{"formula": "Pb2SnS2Te", "sg": "P-3m1", "case": "at 4 GPa", "xc": "r²SCAN-L", "volume [Å³ per atom]": 26.7}
{"formula": "NiPt", "sg": "#166", "case": "under biaxial strain of +2.25% in the (10-10) plane", "xc": "CHGNet 0.3.0 (machine-learned potential)", "energy relative to the unstrained cell [meV/atom]": 7.825, "mean in-plane stress, positive in tension [GPa]": 4.106}